Q: What does PET-OMat-S (machine-learned potential) give for Ag1 Pt1 W1 [#129] (+2.4% biaxial strain in the (001) plane)?
A: The frequency of the lowest Γ-point optical mode (negative values denote imaginary frequencies) is 24.14 cm-1.

Task: estimate the HSE06 result for Cd2 S1 Se2 Sn1 [#156].
Answer: electron effective mass 0.63 m0

Q: What does Stillinger-Weber (force field) give for Cd3ZnSe2Te2 [Amm2]?
A: The Hill-averaged shear modulus GH is 25.24 GPa, the E_VRH is 65.15 GPa, the Poisson's ratio νH in the Hill approximation is 0.291, the longitudinal sound velocity vl (polycrystalline) is 3.848 km/s, the speed of sound (shear waves, polycrystal) is 2.090 km/s and the θD from elastic constants is 225.2 K.

Q: What does PBEsol give for Sb2 Ta1 Ti5 [#115]?
A: The atomic volume is 17.2 A^3/atom.

Q: What does PBEsol give for ordered Hg0.5Zn0.5Te [#26]?
A: The frequency of the lowest Γ-point optical mode (negative values denote imaginary frequencies) is 20.29 cm-1, the average lattice thermal conductivity at 300 K is 1.893 W/m·K and the κl,avg (300 K, no isotope scattering) is 1.905 W/m·K.

Q: What does HSE06 give for Ir1 Nb5 [#65] (on the lattice of V5Ir)?
A: The calculated energy band gap is 0.00 eV.

Task: estimate the optPBE-vdW result for Au1 K1 [#225] (remark: without LO-TO splitting).
Answer: top zone-centre optical mode 97 cm-1

Task: estimate the r²SCAN result for N2 Ti2 V1 W1 [#99].
Answer: enthalpy of formation -0.59 eV/atom

Task: estimate the PBEsol result for Mn3 Nb1 Ru3 Ta2 Ti3 [#35].
Answer: frequency of the lowest Γ-point optical mode (negative values denote imaginary frequencies) 116.4 cm-1

Task: estimate the HSE06 result for Br4 Li1 Ru1 [#82] (remark: doubtful: a missing or small moment may come from starting with too little spin, or none).
Answer: calculated energy band gap 1.82 eV

Task: estimate the PET-OMat-S (machine-learned potential) result for O2 Zn1 [#205].
Answer: average lattice thermal conductivity at 300 K 9.021 W/m·K and κl,avg (300 K, no isotope scattering) 9.164 W/m·K

Task: estimate the SevenNet-l3i5 (machine-learned potential) result for Hf2MoVN2 [Pm].
Answer: bulk modulus 226 GPa

Q: What does MACE-MPA-0 (machine-learned potential) give for K2 O4 Te1 [#139] (remark: without LO-TO splitting)?
A: The top zone-centre optical mode is 665 cm-1.

Q: What does Stillinger-Weber (force field) give for Cd2 Se1 Te4 Zn3 [#160]?
A: The atomic volume is 29.3 A^3/atom.

Q: What does r²SCAN give for Hg1 Mg2 S6 Zn3 [#156]?
A: The calculated energy band gap is 1.51 eV.

Task: estimate the r²SCAN result for As1 Ga3 P2 [#156] (+3% biaxial strain in the (0001) plane).
Answer: unit-cell parameter a 4.021 Å, c-axis lattice parameter 9.450 Å, crystal density 4.342 g/cm3, average nearest-neighbor distance ⟨dNN⟩ 2.390 Å, shortest As–neighbor distance in the first coordination shell 2.452 Å and maximum distance from As to its first-shell neighbors 2.460 Å